compound & system & theory & average bond distance between gallium and ammine nitrogen [angstrom] & mean gallium–oxygen distance for inner-sphere water ligands [angstrom] & number of hydrogen bonds accepted from the solute by outer-shell water molecules & number of hydrogen bonds accepted from outer-sphere water molecules \\
\hline
[Ga(NH3)5(H2O)]³⁺(aq) & octahedral, singlet & B3LYP-D4/C-PCM with 12 explicit outer waters & 2.084 & 2.106 & 11 & 0.00 \\